Within r2SCAN, MgAg6In2 [P4_2/mnm] is found to have a ħω_p (intraband, unscreened) of 7.16 eV, a minimum principal-axis bare plasma energy ħω_p,min of 7.05 eV, a lowest bulk plasmon energy of 8.75 eV, a quasi-static Q_LSPR (−ε1/ε2) at 633 nm of 1.1, a solar-weighted absorptance of an optically thick sample of 20 % and a daylight transmission at 10 nm thickness of 26 %.
LaCu2SiP [I4mm] was studied in r2SCAN, where its 5d-projected local density of states at the Fermi level per eV per lanthanum atom equals 0.30, its 4f-projected local density of states at the Fermi level per eV per lanthanum atom equals 0.094, its 3d-projected local density of states at the Fermi level per eV per copper atom equals 0.064, its 3p-projected local density of states at the Fermi level per eV per silicon atom equals 0.21 and its 3p-projected local density of states at the Fermi level per eV per phosphorus atom equals 0.12.
LaInTe2 [R3m] was studied in r²SCAN+rVV10, where its n(Te 5s) per atom summed over filled states equals 1.7, its occupied Te 5s band center relative to the valence band maximum equals -10.93 eV, its n(Te 5p) per atom summed over filled states equals 4.5 and its occupied Te 5p band center relative to the valence band maximum equals -2.48 eV.
Within r2SCAN, Ba12IrPd6 [R-3] is found to have a mean Bader charge on barium atoms of 1.02 e, a mean Bader charge on iridium atoms of -2.01 e and a mean Bader charge on palladium atoms of -1.70 e.
Sr2NiIr3Sb4 [P-4m2] was studied in r2SCAN, where its average Bader volume per Sr atom equals 18.4 Å^3, its average Bader volume per Ni atom equals 16.4 Å^3, its average Bader volume per Ir atom equals 25.4 Å^3 and its average Bader volume per Sb atom equals 22.6 Å^3.
Within r2SCAN, YAuO3 [Pbcm] is found to have a c-axis hole effective mass of 1.3 m_e, a mh* along b of 1.3 m_e and a hole effective mass along a of 11 m_e.
Within r2SCAN, YMoN3 [Ama2] is found to have an effective electron mass in the a direction of 0.55 m_e and an electron effective mass along the c axis of 0.62 m_e.
Within r2SCAN, gallosilicate bromide sodalite (Na4Ga3Si3O12Br) is found to have a n(Ga 4s) per atom summed over filled states of 0.5, an occupied Ga 4s band center relative to the valence band maximum of -6.01 eV, a n(Ga 4p) per atom summed over filled states of 0.8, an occupied Ga 4p band center relative to the valence band maximum of -3.36 eV, a n(Si 3p) per atom summed over filled states of 0.9 and an occupied Si 3p band center relative to the valence band maximum of -3.43 eV.
CaYRhPd [P4mm] was studied in r2SCAN, where its EFG Vzz (Ca) equals -0.79 ×10²¹ V/m², its EFG asymmetry (Ca) equals 0.00, its Ca quadrupolar coupling constant CQ (absolute value) equals 0.783 MHz, its highest ν_NQR(Ca) equals 0.168 MHz, its EFG Vzz (Y) equals 1.19 ×10²¹ V/m² and its EFG asymmetry (Y) equals 0.00.
Within r2SCAN, Ga2AsS4 [P4/nnc] is found to have an EFG Vzz (As) of -21.0 ×10²¹ V/m², an EFG asymmetry (As) of 0.00, an As quadrupolar coupling constant CQ (absolute value) of 158 MHz, a highest ν_NQR(As) of 78.8 MHz, an EFG Vzz (S) of -6.70 ×10²¹ V/m² and an EFG asymmetry (S) of 0.27.
Within r2SCAN, Y4AgZnAl2 [R-3m] is found to have an average Bader volume per Y atom of 17.6 Å^3, an average Bader volume per Ag atom of 28.9 Å^3, an average Bader volume per Zn atom of 26.3 Å^3 and an average Bader volume per Al atom of 31.7 Å^3.
Within r²SCAN+U+rVV10, RbNiI3 [P6_3/mmc] is found to have a Ni quadrupolar coupling constant CQ (absolute value) of 1.95 MHz, a highest ν_NQR(Ni) of 0.988 MHz, an EFG Vzz (I) of -26.3 ×10²¹ V/m², an EFG asymmetry (I) of 0.58, an I quadrupolar coupling constant CQ (absolute value) of 437 MHz and a highest ν_NQR(I) of 124 MHz.
Within r2SCAN, HfCoPt2 [I4/mmm] is found to have a 5d-projected local density of states at the Fermi level per eV per hafnium atom of 0.45, a 3d-projected local density of states at the Fermi level per eV per cobalt atom of 0.55 and a 5d-projected local density of states at the Fermi level per eV per platinum atom of 0.15.
Within r2SCAN, CaMg2Sn2 [P4/nmm] is found to have an absorption cross section per unit volume of a small sphere in water from 400 to 700 nm of 9.3 μm²/μm³ and an absorption cross section per unit volume of a small sphere in water from 700 to 1350 nm of 7.0 μm²/μm³.
Within r2SCAN, Hf3ZnN [Cmcm] is found to have a formation energy per atom of -1.0 eV atom⁻¹.
Within r2SCAN, HfV6P4 [P-6m2] is found to have an EFG Vzz (Hf) of -3.87 ×10²¹ V/m², an EFG asymmetry (Hf) of 0.00, a Hf quadrupolar coupling constant CQ (absolute value) of 315 MHz and a highest ν_NQR(Hf) of 67.5 MHz.
Tl4US4 [C2/m] was studied in r²SCAN+rVV10, where its formation energy per atom equals -0.9 eV atom⁻¹.
Mg5TiPd6 [Cmmm] was studied in r2SCAN, where its atomic volume equals 16 Å³ per atom.
La2Pd3AlGe4 [P-4m2] was studied in r2SCAN, where its mass density equals 7.74 g/cm3.
Mg3Au4Al7 [C2/m] was studied in r2SCAN, where its ρλ along the worst axis equals 19.4 ×10⁻¹⁶ Ω m².
Within r²SCAN+rVV10, C4H18Ca2Cl4O8 [P2_1/c] is found to have an EFG Vzz (Ca) of -2.40 ×10²¹ V/m², an EFG asymmetry (Ca) of 0.60, a Ca quadrupolar coupling constant CQ (absolute value) of 2.37 MHz and a highest ν_NQR(Ca) of 0.488 MHz.
MgCm2IrO6 [P21/c] was studied in r2SCAN, where its n(O 2p) per atom summed over filled states equals 4.9 and its occupied O 2p band center relative to the Fermi level equals -4.10 eV.
Sr2Au3InGe4 [P-4m2] was studied in r2SCAN, where its L* value equals 77, its CIE 1976 a* coordinate equals -1, its yellowness (b*) equals 2 and its chroma in the CIE L*a*b* colour space equals 2.
La2Mg6In3 [P-62m] was studied in r2SCAN, where its mean Bader charge on lanthanum atoms equals 1.38 e, its mean Bader charge on magnesium atoms equals 1.05 e and its mean Bader charge on indium atoms equals -2.82 e.
Within r2SCAN, La2Au3Ge5 [Ibam] is found to have a formation energy per atom of -0.6 eV atom⁻¹.
Sr2AgRhO5 [Cmcm] was studied in r2SCAN, where its net spin moment equals 0.0 μ_B/atom.
Ca4PdAg3 [Pmm2] was studied in r2SCAN, where its interband part of Im ε(ω) at a photon energy of 0.5 eV equals 38, its interband part of Im ε(ω) at a photon energy of 0.75 eV equals 30, its interband part of Im ε(ω) at a photon energy of 1 eV equals 21, its interband part of Im ε(ω) at a photon energy of 1.25 eV equals 18, its interband part of Im ε(ω) at a photon energy of 1.5 eV equals 18 and its interband part of Im ε(ω) at a photon energy of 2 eV equals 10.
Within HSE06, BiMnRhO6 [P42nm] is found to have a calculated minimum direct energy gap of 0.61 eV.
Within r²SCAN+rVV10, PuHCl [R-3m] is found to have a shortest Pu–H distance of 2.27 Å and a shortest Pu–Cl distance of 2.83 Å.
Within r²SCAN shifted to the HSE06 gap, FrAl2F7 [P2/m] is found to have an index of refraction at 47° to the a-axis for a wavelength of 589 nm of 1.42, a refractive index at 589 nm at 32° to the c axis of 1.43 and a refractive index n along [010] at λ = 589 nm of 1.44.
Tl2Cu2ThTe4 [C2/m] was studied in r²SCAN+rVV10 shifted to the HSE06 gap, where its refractive index at 589 nm at 12° to the c axis equals 4.02, its refractive index n along [010] at λ = 589 nm equals 4.19 and its index of refraction at 32° to the a-axis for a wavelength of 589 nm equals 4.27.
Sc2IrSi3 [Cm] was studied in r2SCAN, where its ħω_p (intraband, unscreened) equals 3.53 eV, its minimum principal-axis bare plasma energy ħω_p,min equals 2.96 eV, its lowest bulk plasmon energy equals 18.33 eV, its quasi-static Q_LSPR (−ε1/ε2) at 633 nm equals 0.02, its solar-weighted absorptance of an optically thick sample equals 42 % and its daylight transmission at 10 nm thickness equals 22 %.